First-principles data

PBEsol on HSE06 geometries gives interstitial H (charge 0; spin moment 1 μB; at the interface; nearest its centre are H at 0.0 Å, Si at 1.5 Å and O at 2.4 Å) in a stack of Si4O5N2-on-silicon system with (001) substrate orientation (remark: atoms' shifts narrowly missed their lab check; one small model of the interface; atoms move off their sites) an initial-state Si 2p binding energy shift due to the defect, for a single atom 1.5 Å from the defect centre of -0.90 eV, a defect-induced initial-state O 1s binding-energy shift for one atom 2.4 Å from the defect center (lower-valued of 2 site types at that distance) of -0.15 eV, a defect-induced initial-state O 1s binding-energy shift for one atom 2.4 Å from the defect center (higher-valued of 2 site types at that distance) of 0.34 eV, an initial-state N 1s binding energy shift due to the defect, for a single atom 2.5 Å from the defect centre of -0.24 eV, an initial-state Si 2p binding energy shift due to the defect, for a single atom 2.8 Å from the defect centre of -0.06 eV and an initial-state O 1s binding energy shift due to the defect, for a single atom 2.9 Å from the defect centre of 0.11 eV.